Calculated properties

When the reaction CH3CH2I* → CH2CH2I* + H* on Mo(110) precovered with 2.9 (CH3)3CN per nm² (1.75 nm² cell) is calculated with rev-vdW-DF2 (remark: this method missed its lab check on clean surfaces' barriers; an adsorbed state may be short-lived; the barrier may be too high, as the path starts above the reactants' lowest state; the path may rise further; only an estimate, as no saddle converged; further bonds break past the saddle), the E<sub>TS</sub> − E(separately adsorbed products) is 0.96 eV.